Calculated properties

Al₃NiCoPdHf₃ in P6̄ was studied in GGA-PBEsol, where its enthalpy of formation equals -0.70 eV atom⁻¹.
Within RPA@PBEsol, MoSi3C4 in Fmm2 (Amm2 order) (remark: doubtful: it includes the strain energy of another functional's geometry) is found to have an enthalpy of formation of 0.22 eV atom⁻¹.
MgSrSi₄ in P6/mmm was studied in r²SCAN, where its enthalpy of formation equals -0.05 eV atom⁻¹.
Within PET-OMat-S (machine-learned potential), L1₂-ordered AgPt₃ is found to have an enthalpy of formation of 0.02 eV atom⁻¹.
Within r²SCAN, CaBeO₂ in I4̄2d is found to have an enthalpy of formation of -2.94 eV atom⁻¹.
Within SevenNet-l3i5 (machine-learned potential), AgLaOSe in P4/nmm is found to have an enthalpy of formation of -2.02 eV atom⁻¹.
FePb2SeTe2 in C2/m was studied in MACE-MPA-0 (machine-learned potential), where its enthalpy of formation equals -0.17 eV atom⁻¹.
Within LDA, GaBiTe2 in R-3m is found to have an enthalpy of formation of -0.21 eV atom⁻¹.
Within HSE, In₇As₄Sb₃ in R3 is found to have an enthalpy of formation of -0.30 eV atom⁻¹.
Na₂GeBr₃Cl₂I in Cm was studied in r²SCAN (remark: doubtful: it includes the strain energy of another functional's geometry), where its enthalpy of formation equals -1.20 eV atom⁻¹.
SnIn₂Br₄ in C2/m was studied in PET-OMat-S (machine-learned potential), where its enthalpy of formation equals -0.85 eV atom⁻¹.
Ti3Sn in Cmcm was studied in HSE (remark: doubtful: it includes the strain energy of another functional's geometry), where its enthalpy of formation equals -0.31 eV atom⁻¹.
Within MACE-MPA-0 (machine-learned potential), Ga₄BP₅ in I4̄m2 is found to have an enthalpy of formation of -0.28 eV atom⁻¹.
Within rev-vdW-DF2, Pd₃Fe₅Mn₂ in P2/m (remark: doubtful: it includes the strain energy of another functional's geometry) is found to have an enthalpy of formation of 0.06 eV atom⁻¹.
Within LDA, Al4P3As in R3m is found to have an enthalpy of formation of -0.57 eV atom⁻¹.
Nb₃TiTa₂C₆ in P3m1 was studied in LDA (remark: doubtful: it includes the strain energy of another functional's geometry), where its enthalpy of formation equals -0.01 eV atom⁻¹.
Within vdW-DF3-opt2, Ge₈H₁₉AlCl₂N₂ in P2₁ (remark: doubtful: it includes the strain energy of another functional's geometry) is found to have an enthalpy of formation of -0.08 eV atom⁻¹.
PdMnTe in R3m was studied in r²SCAN (remark: doubtful: it includes the strain energy of another functional's geometry), where its enthalpy of formation equals -0.44 eV atom⁻¹.
Ru₄Cr in I4/m was studied in MACE-MPA-0 (machine-learned potential), where its enthalpy of formation equals 0.10 eV atom⁻¹.
Sn₂Al₄NiY in R3̄m was studied in LDA (remark: doubtful: it includes the strain energy of another functional's geometry), where its enthalpy of formation equals -0.39 eV atom⁻¹.
Within r²SCAN, B₁₃O₂ in R3̄m is found to have an enthalpy of formation of -0.08 eV atom⁻¹.
Hg₂PtPd₂O₈ in C2/m was studied in GGA-PBEsol (remark: doubtful: two programs disagree under PBEsol), where its enthalpy of formation equals -0.45 eV atom⁻¹.
InSbSe₄ in P1̄ was studied in rVV10, where its enthalpy of formation equals -0.23 eV atom⁻¹.
Within GGA-PBEsol, Ca4TiSiO8 in Cmmm is found to have an enthalpy of formation of -3.15 eV atom⁻¹.